At the HSE level, substitutional Y on the In site (Y_{In}) in bixbyite diindium trioxide (global-minimum configuration found for each charge state) (remark: the supercell may bias an open shell's anisotropy; not checked against measurements) shows a lower bound over defect orientations of the formation energy change per unit tensile biaxial strain in the (001) plane, charge +1, Fermi level at VBM of -101 meV/%, a maximum dE_f/dε over defect orientations for biaxial tensile strain in the (001) plane, q = +1, EF at the VBM of -4 meV/%, a lowest slope of formation energy vs. tensile strain among defect orientations, uniaxial stress along [110], charge +1, Fermi level at the valence band maximum of -38 meV/% and a max ∂E_form/∂ε for [110] uniaxial stress, tension positive, maximum taken over orientations, charge state q = +1, εF = VBM of 35 meV/%.
At the HSE level, N on O's site in alpha-Al2O3 (R-3c) (in its lowest form at each charge) (remark: the supercell may bias an open shell's anisotropy; not checked against measurements) shows a slope of the defect formation energy versus biaxial strain in the (001) plane (tensile positive) for charge state 0 of -61 meV/%, a lowest slope of formation energy vs. tensile strain among defect orientations, uniaxial stress along [100], charge 0 of -43 meV/% and a rate of change of the formation energy with uniaxial-stress tensile strain along [100], q = 0, highest value over orientations of -11 meV/%.
At the r²SCAN level, Fe on Zr's site in monoclinic ZrO2 (P21/c) (in its lowest form at each charge) (remark: the supercell may bias an open shell's anisotropy; not checked against measurements) shows a formation energy shift per percent of tensile biaxial (001) strain, q = -2, at EF = EV of -64 meV/% and a strain coefficient of the formation energy for uniaxial stress along [100], tension positive, charge state q = -2, EF = VBM of -89 meV/%.
According to DD-r²SCAN, Y on Si's site in beta-Si3N4 (P63/m) (in its lowest form at each charge) (remark: the supercell may bias an open shell's anisotropy; not checked against measurements) has a slope of the defect formation energy versus biaxial strain in the (001) plane (tensile positive) for charge state 0 of -440 meV/%, a lowest slope of formation energy vs. tensile strain among defect orientations, uniaxial stress along [100], charge 0 of -215 meV/% and a rate of change of the formation energy with uniaxial-stress tensile strain along [100], q = 0, highest value over orientations of -61 meV/%.
According to r²SCAN, H at an interstitial site paired with substitutional W on the Hf site (H_{i}–W_{Hf}) in monoclinic hafnium(IV) oxide (global-minimum configuration found for each charge state) (remark: the supercell may bias an open shell's anisotropy; not checked against measurements) has a slope of the defect formation energy versus biaxial strain in the (001) plane (tensile positive) for charge state 0 of -20 meV/% and a formation energy change per unit tensile strain under [100] uniaxial stress, defect charge 0 of 14 meV/%.
At the r²SCAN level, substitutional Mn on the La site (Mn_{La}) in hexagonal lanthanum sesquioxide (P-3m1, no. 164) (global-minimum configuration found for each charge state) (remark: the supercell may bias an open shell's anisotropy; not checked against measurements) shows a formation energy shift per percent of tensile biaxial (001) strain, q = -1, at EF = EV of 68 meV/%, a lowest slope of formation energy vs. tensile strain among defect orientations, uniaxial stress along [100], charge -1, Fermi level at the valence band maximum of 13 meV/% and a max ∂E_form/∂ε for [100] uniaxial stress, tension positive, maximum taken over orientations, charge state q = -1, εF = VBM of 13 meV/%.
According to DD-r²SCAN, substitutional Pd on the Mg site (Pd_{Mg}) in magnesium monoxide (MgO) (Fm-3m, no. 225) (global-minimum configuration found for each charge state) (remark: the supercell may bias an open shell's anisotropy; not checked against measurements) has a slope of the defect formation energy versus biaxial strain in the (001) plane (tensile positive) for charge state 0 of -89 meV/% and a formation energy change per unit tensile strain under [110] uniaxial stress, defect charge 0 of -42 meV/%.
According to DD-r²SCAN, substitutional Na on the Ca site (Na_{Ca}) in fluorite calcium difluoride (global-minimum configuration found for each charge state) (remark: the supercell may bias an open shell's anisotropy; not checked against measurements) has a minimum dE_f/dε over defect orientations for biaxial tensile strain in the (001) plane, charge state 0 of -67 meV/%, a biaxial strain coefficient of the defect formation energy ((001) plane, tensile positive), highest value over all orientations, charge state 0 of 1 meV/%, a lowest slope of formation energy vs. tensile strain among defect orientations, uniaxial stress along [110], charge 0 of -23 meV/% and a rate of change of the formation energy with uniaxial-stress tensile strain along [110], q = 0, highest value over orientations of 0 meV/%.
At the HSEsol level, substitutional Sn on the Hf site (Sn_{Hf}) in hafnon (hafnium(IV) silicate) (global-minimum configuration found for each charge state) (remark: the supercell may bias an open shell's anisotropy; not checked against measurements) shows a formation energy shift per percent of tensile biaxial (001) strain, q = +1, at EF = EV of 59 meV/%, a lowest slope of formation energy vs. tensile strain among defect orientations, uniaxial stress along [100], charge +1, Fermi level at the valence band maximum of 24 meV/% and a max ∂E_form/∂ε for [100] uniaxial stress, tension positive, maximum taken over orientations, charge state q = +1, εF = VBM of 32 meV/%.
According to HSE, N on O's site in Cu2O (Pn-3m) (in its lowest form at each charge) (remark: the supercell may bias an open shell's anisotropy; not checked against measurements) has a minimum dE_f/dε over defect orientations for biaxial tensile strain in the (001) plane, charge state 0 of -26 meV/%, a biaxial strain coefficient of the defect formation energy ((001) plane, tensile positive), highest value over all orientations, charge state 0 of 21 meV/%, a lowest slope of formation energy vs. tensile strain among defect orientations, uniaxial stress along [110], charge 0 of -9 meV/% and a rate of change of the formation energy with uniaxial-stress tensile strain along [110], q = 0, highest value over orientations of 10 meV/%.
At the DD-r²SCAN level, substitutional Cr on the Ga site (Cr_{Ga}) in β-gallium sesquioxide (C2/m, no. 12) (global-minimum configuration found for each charge state) (remark: the supercell may bias an open shell's anisotropy; not checked against measurements) shows a formation energy shift per percent of tensile biaxial (001) strain, q = +2, at EF = EV of 6 meV/% and a strain coefficient of the formation energy for uniaxial stress along [100], tension positive, charge state q = +2, EF = VBM of 1 meV/%.
According to DD-r²SCAN, substitutional Fe on the Hf site (Fe_{Hf}) in hafnium zirconate (HfZrO4) (Pc, no. 7) (ordered phase of the alloy, minimum-energy defect configuration at each q) (remark: the supercell may bias an open shell's anisotropy; not checked against measurements) has a formation energy shift per percent of tensile biaxial (001) strain, q = -1, at EF = EV of 28 meV/% and a strain coefficient of the formation energy for uniaxial stress along [100], tension positive, charge state q = -1, EF = VBM of 18 meV/%.
At the r²SCAN level, substitutional Fe on the Ti site (Fe_{Ti}) in anatase titanium(IV) oxide (I4_1/amd, no. 141) (global-minimum configuration found for each charge state) (remark: the supercell may bias an open shell's anisotropy; not checked against measurements) shows a formation energy shift per percent of tensile biaxial (001) strain, q = -1, at EF = EV of -54 meV/% and a strain coefficient of the formation energy for uniaxial stress along [100], tension positive, charge state q = -1, EF = VBM of -22 meV/%.
According to r²SCAN, a vacancy of Ge in rutile GeO2 (P42/mnm) (in its lowest form at each charge) (remark: the same atoms are lower as another defect; a doubtful state; the supercell may bias an open shell's anisotropy; not checked against measurements) has a slope of the defect formation energy versus biaxial strain in the (001) plane (tensile positive) for charge state 0 of -262 meV/% and a formation energy change per unit tensile strain under [100] uniaxial stress, defect charge 0 of -69 meV/%.
According to r²SCAN, an O interstitial paired with an O interstitial (O_{i}–O_{i}) in alpha-quartz silicon(IV) oxide (P3_221, no. 154) (global-minimum configuration found for each charge state) (remark: the supercell may bias an open shell's anisotropy; not checked against measurements) has a formation energy shift per percent of tensile biaxial (001) strain, q = -1, at EF = EV of -187 meV/%, a lowest slope of formation energy vs. tensile strain among defect orientations, uniaxial stress along [100], charge -1, Fermi level at the valence band maximum of -118 meV/% and a max ∂E_form/∂ε for [100] uniaxial stress, tension positive, maximum taken over orientations, charge state q = -1, εF = VBM of -57 meV/%.
At the HSEsol level, a vacancy of O next to a vacancy of Zn in InGaZnO4 (P2/m) (with its cations ordered, in its lowest form at each charge) (remark: the supercell may bias an open shell's anisotropy; not checked against measurements) shows a formation energy shift per percent of tensile biaxial (001) strain, q = +1, at EF = EV of -101 meV/% and a strain coefficient of the formation energy for uniaxial stress along [100], tension positive, charge state q = +1, EF = VBM of -71 meV/%.
At the r²SCAN level, a Sn vacancy defect paired with an O vacancy defect (Vac_{Sn}–Vac_{O}) in rutile tin(IV) oxide (global-minimum configuration found for each charge state) (remark: the supercell may bias an open shell's anisotropy; not checked against measurements) shows a formation energy shift per percent of tensile biaxial (001) strain, q = -1, at EF = EV of -152 meV/%, a lowest slope of formation energy vs. tensile strain among defect orientations, uniaxial stress along [100], charge -1, Fermi level at the valence band maximum of -43 meV/% and a max ∂E_form/∂ε for [100] uniaxial stress, tension positive, maximum taken over orientations, charge state q = -1, εF = VBM of -18 meV/%.
According to HSE, substitutional Al on the Sc site (Al_{Sc}) in cubic scandium sesquioxide (global-minimum configuration found for each charge state) (remark: the supercell may bias an open shell's anisotropy; not checked against measurements) has a lower bound over defect orientations of the formation energy change per unit tensile biaxial strain in the (001) plane, charge -1, Fermi level at VBM of 66 meV/%, a maximum dE_f/dε over defect orientations for biaxial tensile strain in the (001) plane, q = -1, EF at the VBM of 70 meV/%, a lowest slope of formation energy vs. tensile strain among defect orientations, uniaxial stress along [110], charge -1, Fermi level at the valence band maximum of 10 meV/% and a max ∂E_form/∂ε for [110] uniaxial stress, tension positive, maximum taken over orientations, charge state q = -1, εF = VBM of 43 meV/%.